Calculated properties

compound, case, functional, remark, result
Si_3≡Si• near SiO2 on Si0.75Ge0.25(001) strained to the Si lattice, "0.8 Å into the Si0.75Ge0.25 from interface 2, total charge +1, reaction: Si-H + H on an anion → bare Si + H2", r2SCAN, one path at one site in one model; the H2 is bound to the site; the reactants have a lower arrangement; the same calculation in HSE06 missed its lab check, "forward reaction barrier 0.17 eV; energy difference between final and initial states, E_f − Ei -0.06 eV"
an O vacancy near the interface of amorphous HfO2 on amorphous InGa3Zn2O8, "0.7 Å into the amorphous InGa3Zn2O8 from interface 1, total charge 0, reaction: the O vacancy + H2 → 2 H on its cations", HISS, one path at one site in one model; an end point may not be fully relaxed; may include a change elsewhere in the stack; not checked against measurements, forward reaction barrier 1.56 eV
interfacial Si dangling bond (C₃ back-bonds) at nitrided SiO2 on polar 4H-SiC, "0.7 Å into the 4H-SiC from interface 1, the Si face, (0001), of 4H-SiC against nitrided SiO2, total charge 0, reaction: Si-H → bare Si + H on a nearby anion", HSE06, one path at one site in one model; this method missed its lab check, "forward reaction barrier 3.70 eV; reverse barrier 0.21 eV; energy difference between final and initial states, E_f − Ei 3.49 eV"
Si4O5N2/Si(001) interface with a nearby oxygen vacancy, "1.9 Å into the amorphous Si4O5N2 from interface 1, total charge 0, reaction: Si-Si + H2 → Si-H + H-Si", HSE06, one path at one site in one model; not checked against measurements, "forward reaction barrier 1.84 eV; reverse barrier 2.17 eV; energy difference between final and initial states, E_f − Ei -0.33 eV"
"an As dangling bond (backed by one Al, one Ga and one In) near the interface of Al2O3 on As-terminated In0.5Ga0.5As(001)", "1.0 Å into the In0.5Ga0.5As from interface 2, the lower As-terminated (001) face of In0.5Ga0.5As against Al2O3, total charge 0, reaction: As• + NH3 → As-NH2 + H", HSE06, "one path at one site in one model; the dangling bond's spin starts on another atom; the bonds that change differ from those named; the released atom ends up bonded, not free; not checked against measurements", "forward reaction barrier 1.07 eV; reverse barrier 1.38 eV; energy difference between final and initial states, E_f − Ei -0.31 eV"
V_N near the Si3N4/GaN interface on the polar faces of GaN, "1.5 Å into the amorphous Si3N4 from interface 1, the Ga face, (0001), of GaN against Si3N4, total charge +1, reaction: the N vacancy + H2 → 2 H on its cations", HISS, one path at one site in one model; the bonds that change differ from those named; not checked against measurements, "forward reaction barrier 0.69 eV; reverse barrier 1.06 eV; energy difference between final and initial states, E_f − Ei -0.38 eV"
regular O atom near the a-SiO2/a-InGaZnO4 interface (model 2), "1.7 Å into the amorphous SiO2 from interface 1, total charge +1, reaction: O-H → H on another O, sought towards the channel's middle", HSE06, one path at one site in one model; the start is hardly a minimum; not checked against measurements, "forward reaction barrier 0.00 eV; energy difference between final and initial states, E_f − Ei -1.17 eV"
an O vacancy near the interface of amorphous Al2O3 on amorphous InGaZn4O7, "6.7 Å into the amorphous InGaZn4O7 from interface 2, total charge +2, reaction: H in the O vacancy + H on a nearby anion → the vacancy + H2", HISS, one path at one site in one model; may include a change elsewhere in the stack; not checked against measurements, "forward reaction barrier 1.56 eV; reverse barrier 0.64 eV; energy difference between final and initial states, E_f − Ei 0.92 eV"
trivalent silicon defect bonded to three oxygen atoms near the SiO2/Si(001) interface in model 4, "3.3 Å into the amorphous SiO2 from interface 1, total charge 0, reaction: Si• + H2 → Si-H + H", HSE06, one path at one site in one model; this method missed its lab check, forward reaction barrier 0.51 eV
Si2N• center near the Si2N2O/Si(001) interface, "4.6 Å into the amorphous Si2N2O from interface 1, total charge 0, reaction: N-H → bare N + H on a nearby anion", HISS, one path at one site in one model; not checked against measurements, "forward reaction barrier 3.02 eV; reverse barrier 0.97 eV; energy difference between final and initial states, E_f − Ei 2.06 eV"
regular Ge-Ge bond site in the near-interface region of Ge(001) with a nitrided GeO2 dielectric, "1.1 Å into the Ge from interface 2, total charge 0, reaction: among the atoms of Ge-Ge + HF, a step that breaks Ge-Ge and F-H and forms Ge-H, Ge-H and Ge-F", RPBE, one path at one site in one model; a more direct path may be much lower; not checked against measurements, forward reaction barrier 1.66 eV; reverse barrier 0.97 eV
oxygen vacancy near the interface between amorphous Al2O3 and ZnO(11-20), "5.5 Å into the ZnO from interface 1, total charge +1, reaction: H in the O vacancy → the vacancy + H on a nearby anion", r2SCAN, one path at one site in one model; not checked against measurements, forward reaction barrier 1.88 eV
a-Al2O3/a-InGa3Zn2O8 interface with a nearby oxygen vacancy, "2.6 Å into the amorphous InGa3Zn2O8 from interface 1, total charge +2, reaction: H in the O vacancy + H on a nearby anion → the vacancy + H2", HISS, one path at one site in one model; may include a change elsewhere in the stack; not checked against measurements, "forward reaction barrier 1.06 eV; reverse barrier 0.20 eV; energy difference between final and initial states, E_f − Ei 0.86 eV"
oxygen vacancy near the interface between Al2O3 and Ga-terminated GaAs(001), "2.5 Å into the amorphous Al2O3 from interface 1, the upper cation-terminated (001) face of GaAs against Al2O3, total charge +1, reaction: H in the O vacancy → the vacancy + H on a nearby anion", HSE06, one path at one site in one model; not checked against measurements, "forward reaction barrier 1.93 eV; reverse barrier 0.21 eV; energy difference between final and initial states, E_f − Ei 1.72 eV"
a regular O atom near the interface of amorphous Al2O3 on bixbyite In2O3(001), "1.9 Å into the amorphous Al2O3 from interface 1, total charge +1, reaction: O-H → H on another O, sought towards the channel's middle", HISS, one path at one site in one model; the reactants have a lower arrangement; not checked against measurements, forward reaction barrier 0.23 eV
non-defect O atom near the interface of a-InGaZn4O7 with an a-HfO2 overlayer, "0.2 Å into the amorphous HfO2 from interface 1, total charge +1, reaction: O-H → H on another O, sought towards the channel's middle", r2SCAN, one path at one site in one model; not checked against measurements, "forward reaction barrier 0.39 eV; reverse barrier 0.34 eV; energy difference between final and initial states, E_f − Ei 0.05 eV"
a-Al2O3/a-In3GaZn2O8 interface with a nearby oxygen vacancy, "6.6 Å into the amorphous In3GaZn2O8 from interface 2, total charge +2, reaction: H in the O vacancy + H on a nearby anion → the vacancy + H2", HISS, one path at one site in one model; not checked against measurements, "forward reaction barrier 1.50 eV; reverse barrier 0.17 eV; energy difference between final and initial states, E_f − Ei 1.33 eV"
near-interface Si dangling bond with three Si back-bonds at HfSiO4/Si(001), "0.5 Å into the Si from interface 2, the lower (001) face of Si against HfSiO4, total charge 0, reaction: Si• + H2 → Si-H + H", r2SCAN, "one path at one site in one model; the released atom ends up bonded, not free; an end point may not be fully relaxed; more than one step, with one saddle converged; the same calculation in HSE06 missed its lab check", forward reaction barrier 1.03 eV
2Si+1Ga-backed N dangling-bond trap near Si3N4 on polar-face Al0.25Ga0.75N, "1.4 Å into the amorphous Si3N4 from interface 1, the metal face, (0001), of Al0.25Ga0.75N against Si3N4, total charge 0, reaction: N• + H2 → N-H + H", HISS, one path at one site in one model; the dangling bond's spin starts on another atom; an end point may not be fully relaxed; not checked against measurements, "forward reaction barrier 0.69 eV; reverse barrier 0.68 eV; energy difference between final and initial states, E_f − Ei 0.01 eV"
Si dangling bond with back-bonds to two Si and one Ge near the interface between the HfO2/SiO2 bilayer and Si0.75Ge0.25(001) pseudomorphic to Si, "0.4 Å into the Si0.75Ge0.25 from interface 1, the upper (001) face of Si0.75Ge0.25 against SiO2, total charge 0, reaction: Si-H → H in one of that atom's back bonds", r2SCAN, one path at one site in one model; the same calculation in HSE06 missed its lab check, "forward reaction barrier 1.61 eV; reverse barrier 0.27 eV; energy difference between final and initial states, E_f − Ei 1.35 eV"
an O vacancy near the interface of amorphous ZrO2 on amorphous SiO2, "0.8 Å into the amorphous SiO2 from interface 1, total charge +1, reaction: H in the O vacancy → the vacancy + H on a nearby anion", r2SCAN, one path at one site in one model; not checked against measurements, "forward reaction barrier 1.10 eV; reverse barrier 1.65 eV; energy difference between final and initial states, E_f − Ei -0.54 eV"
a-HfO2/a-InGaZnO4 interface with a nearby oxygen vacancy, "0.8 Å into the amorphous InGaZnO4 from interface 1, total charge +2, reaction: H in the O vacancy + H on a nearby anion → the vacancy + H2", r2SCAN, one path at one site in one model; not checked against measurements, "forward reaction barrier 1.43 eV; reverse barrier 0.49 eV; energy difference between final and initial states, E_f − Ei 0.94 eV"